Relaxed structures from a DFT study of MeOH adsorbed on Ge(111), with one Cl on each top Ge atom

They can include metastable forms and reference structures, such as a clean host or a free molecule. Learned potentials proposed many of the starting structures, and made any amorphous part.

A slab (CCl9Ge54H13O), relaxed in r2SCAN+rVV10 with the first 27 atoms held:
78
Lattice="11.9997 0 0 -5.9999 10.3921 0 0 0 28" pbc="T T F"
H 0 0 5
H 4 0 5
H 8 0 5
H -2 3.464 5
H 2 3.464 5
H 6 3.464 5
H -4 6.928 5
H 0 6.928 5
H 4 6.928 5
Ge 0 0 6.541
Ge 4 0 6.541
Ge 8 0 6.541
Ge -2 3.464 6.541
Ge 2 3.464 6.541
Ge 6 3.464 6.541
Ge -4 6.928 6.541
Ge 0 6.928 6.541
Ge 4 6.928 6.541
Ge 0 2.309 7.357
Ge 4 2.309 7.357
Ge 8 2.309 7.357
Ge -2 5.773 7.357
Ge 2 5.773 7.357
Ge 6 5.773 7.357
Ge -4 9.237 7.357
Ge 0 9.237 7.357
Ge 4 9.237 7.357
Ge 0.003 2.307 9.793
Ge 4.003 2.307 9.793
Ge 8.003 2.307 9.794
Ge -1.998 5.771 9.793
Ge 2.003 5.772 9.793
Ge 6.003 5.771 9.794
Ge -3.997 9.234 9.793
Ge 0.003 9.236 9.793
Ge 4.004 9.236 9.793
Ge 2.004 1.151 10.612
Ge 6.005 1.152 10.615
Ge 10.004 1.152 10.615
Ge 0.005 4.616 10.612
Ge 4.004 4.616 10.613
Ge 8.005 4.615 10.616
Ge -1.996 8.08 10.614
Ge 2.006 8.081 10.611
Ge 6.004 8.079 10.616
Ge 2.005 1.148 13.059
Ge 6.006 1.151 13.064
Ge 10.004 1.151 13.064
Ge 0.003 4.618 13.06
Ge 4.009 4.617 13.061
Ge 8.005 4.615 13.065
Ge -1.997 8.08 13.062
Ge 2.004 8.08 13.058
Ge 6.005 8.079 13.065
Ge -1.992 3.46 13.842
Ge 2.007 3.459 13.825
Ge 6.007 3.459 13.843
Ge -3.994 6.924 13.843
Ge 0.006 6.926 13.837
Ge 4.004 6.925 13.84
Ge -5.994 10.388 13.842
Ge -1.993 10.388 13.841
Ge 2.007 10.386 13.844
Cl 2.011 3.429 15.988
Cl -1.978 3.463 15.997
Cl 6.005 3.461 15.996
Cl -3.984 6.921 15.996
Cl 0.046 6.923 15.989
Cl 4.009 6.919 15.997
Cl -5.989 10.385 15.995
Cl -1.989 10.383 15.995
Cl 2.012 10.377 15.996
H 2.112 5.658 17.549
H 0.083 4.815 18.316
O 1.873 5.893 18.451
C 0.981 4.904 18.939
H 1.457 3.919 19.013
H 0.681 5.215 19.938

A slab (CCl9Ge54H13O), relaxed in r2SCAN+rVV10 with the first 27 atoms held:
78
Lattice="11.9997 0 0 -5.9999 10.3921 0 0 0 28" pbc="T T F"
H 0 0 5
H 4 0 5
H 8 0 5
H -2 3.464 5
H 2 3.464 5
H 6 3.464 5
H -4 6.928 5
H 0 6.928 5
H 4 6.928 5
Ge 0 0 6.541
Ge 4 0 6.541
Ge 8 0 6.541
Ge -2 3.464 6.541
Ge 2 3.464 6.541
Ge 6 3.464 6.541
Ge -4 6.928 6.541
Ge 0 6.928 6.541
Ge 4 6.928 6.541
Ge 0 2.309 7.357
Ge 4 2.309 7.357
Ge 8 2.309 7.357
Ge -2 5.773 7.357
Ge 2 5.773 7.357
Ge 6 5.773 7.357
Ge -4 9.237 7.357
Ge 0 9.237 7.357
Ge 4 9.237 7.357
Ge 0.003 2.307 9.793
Ge 4.003 2.307 9.793
Ge 8.003 2.307 9.793
Ge -1.997 5.771 9.794
Ge 2.002 5.772 9.793
Ge 6.003 5.771 9.793
Ge -3.996 9.236 9.794
Ge 0.001 9.235 9.793
Ge 4.003 9.236 9.793
Ge 2.005 1.152 10.616
Ge 6.004 1.151 10.613
Ge 10.004 1.152 10.614
Ge 0.004 4.615 10.615
Ge 4.004 4.616 10.611
Ge 8.005 4.615 10.614
Ge -1.996 8.079 10.617
Ge 2.003 8.08 10.612
Ge 6.005 8.08 10.612
Ge 6.006 1.149 13.061
Ge 2.007 1.15 13.065
Ge 10.006 1.151 13.063
Ge 0.007 4.615 13.064
Ge 4.01 4.61 13.058
Ge 8.008 4.614 13.062
Ge -1.994 8.08 13.067
Ge 2.003 8.08 13.06
Ge 6.008 8.08 13.06
Ge -1.991 3.459 13.842
Ge 2.01 3.46 13.841
Ge 6.011 3.457 13.838
Ge -3.993 6.922 13.842
Ge 0.007 6.922 13.842
Ge 4.007 6.922 13.825
Ge -5.993 10.388 13.842
Ge -1.992 10.388 13.845
Ge 2.008 10.388 13.841
Cl -1.993 3.457 15.995
Cl 2.016 3.461 15.999
Cl 5.976 3.453 15.99
Cl 0.018 6.918 15.996
Cl 4.011 6.943 15.989
Cl 7.998 6.914 15.997
Cl -5.988 10.385 15.995
Cl -1.989 10.39 15.997
Cl 2.009 10.387 15.994
H 3.92 4.743 17.57
H 5.963 5.592 18.287
O 4.187 4.498 18.461
C 5.087 5.486 18.936
H 4.606 6.466 19.041
H 5.421 5.161 19.92

A slab (CCl9Ge54H13O), relaxed in r2SCAN+rVV10 with the first 27 atoms held:
78
Lattice="11.9997 0 0 -5.9999 10.3921 0 0 0 28" pbc="T T F"
H 0 0 5
H 4 0 5
H 8 0 5
H -2 3.464 5
H 2 3.464 5
H 6 3.464 5
H -4 6.928 5
H 0 6.928 5
H 4 6.928 5
Ge 0 0 6.541
Ge 4 0 6.541
Ge 8 0 6.541
Ge -2 3.464 6.541
Ge 2 3.464 6.541
Ge 6 3.464 6.541
Ge -4 6.928 6.541
Ge 0 6.928 6.541
Ge 4 6.928 6.541
Ge 0 2.309 7.357
Ge 4 2.309 7.357
Ge 8 2.309 7.357
Ge -2 5.773 7.357
Ge 2 5.773 7.357
Ge 6 5.773 7.357
Ge -4 9.237 7.357
Ge 0 9.237 7.357
Ge 4 9.237 7.357
Ge 0.003 2.308 9.794
Ge 4.002 2.308 9.793
Ge 8.003 2.307 9.793
Ge -1.996 5.772 9.793
Ge 2.002 5.772 9.793
Ge 6.004 5.772 9.793
Ge -3.997 9.237 9.794
Ge -0.001 9.234 9.793
Ge 4.002 9.236 9.793
Ge 2.004 1.154 10.617
Ge 6.004 1.15 10.611
Ge 10.004 1.152 10.615
Ge 0.005 4.616 10.617
Ge 4.005 4.617 10.611
Ge 8.006 4.616 10.611
Ge -1.998 8.079 10.62
Ge 2.002 8.081 10.611
Ge 6.004 8.081 10.612
Ge 6.004 1.146 13.058
Ge 2.005 1.152 13.067
Ge 10.005 1.151 13.063
Ge 0.006 4.615 13.067
Ge 4.006 4.613 13.059
Ge 8.008 4.614 13.057
Ge -1.999 8.077 13.071
Ge 2 8.081 13.058
Ge 6.007 8.082 13.059
Ge -1.993 3.459 13.843
Ge 2.009 3.462 13.845
Ge 6.01 3.456 13.826
Ge 0.006 6.923 13.844
Ge 4.004 6.926 13.823
Ge 8 6.919 13.845
Ge -5.994 10.389 13.843
Ge -1.994 10.388 13.844
Ge 2.007 10.388 13.841
Cl 4.013 0.001 15.998
Cl -1.991 3.461 15.996
Cl 2.042 3.477 16
Cl 6.032 3.455 15.982
Cl 0.01 6.924 15.997
Cl 3.988 6.948 15.983
Cl 7.978 6.903 16.001
Cl -5.988 10.384 15.996
Cl 2.007 10.389 15.993
H 5.747 5.698 17.563
H 4.393 3.983 18.412
O 5.773 5.555 18.514
H 3.686 5.593 18.685
C 4.548 4.952 18.9
H 4.601 4.792 19.975

A slab (CCl9Ge54H13O), relaxed in r2SCAN+rVV10 with the first 27 atoms held:
78
Lattice="11.9997 0 0 -5.9999 10.3921 0 0 0 28" pbc="T T F"
H 0 0 5
H 4 0 5
H 8 0 5
H -2 3.464 5
H 2 3.464 5
H 6 3.464 5
H -4 6.928 5
H 0 6.928 5
H 4 6.928 5
Ge 0 0 6.541
Ge 4 0 6.541
Ge 8 0 6.541
Ge -2 3.464 6.541
Ge 2 3.464 6.541
Ge 6 3.464 6.541
Ge -4 6.928 6.541
Ge 0 6.928 6.541
Ge 4 6.928 6.541
Ge 0 2.309 7.357
Ge 4 2.309 7.357
Ge 8 2.309 7.357
Ge -2 5.773 7.357
Ge 2 5.773 7.357
Ge 6 5.773 7.357
Ge -4 9.237 7.357
Ge 0 9.237 7.357
Ge 4 9.237 7.357
Ge 0.003 2.307 9.793
Ge 4.003 2.307 9.794
Ge 8.003 2.306 9.793
Ge -1.997 5.771 9.793
Ge 2.002 5.771 9.793
Ge 6.003 5.771 9.793
Ge -3.997 9.236 9.793
Ge 0.002 9.236 9.793
Ge 4.002 9.236 9.793
Ge 2.004 1.152 10.616
Ge 6.004 1.152 10.616
Ge 10.005 1.151 10.615
Ge 0.004 4.615 10.615
Ge 4.005 4.616 10.613
Ge 8.005 4.614 10.611
Ge -1.995 8.08 10.614
Ge 2.003 8.081 10.612
Ge 6.004 8.08 10.611
Ge 2.006 1.151 13.065
Ge 6.006 1.153 13.066
Ge 10.006 1.152 13.064
Ge 0.005 4.615 13.064
Ge 4.006 4.611 13.061
Ge 8.008 4.617 13.058
Ge -1.992 8.081 13.062
Ge 2.003 8.081 13.06
Ge 6.01 8.08 13.059
Ge -1.993 3.46 13.843
Ge 2.006 3.46 13.842
Ge 6.01 3.463 13.841
Ge -3.989 6.924 13.837
Ge 0.008 6.923 13.841
Ge 4.007 6.924 13.825
Ge -5.993 10.386 13.841
Ge -1.992 10.388 13.843
Ge 2.008 10.388 13.842
Cl -1.995 3.459 15.995
Cl 2.017 3.46 15.996
Cl 6.012 3.464 15.998
Cl 0.009 6.922 15.995
Cl 3.989 6.933 15.988
Cl 7.994 6.889 15.989
Cl -1.992 10.381 15.996
Cl 2.012 10.384 15.996
Cl 6.011 10.37 15.996
H 5.856 5.76 17.568
H 6.164 7.95 18.284
O 6.189 5.864 18.465
C 5.796 7.145 18.931
H 4.707 7.235 19.02
H 6.232 7.269 19.921
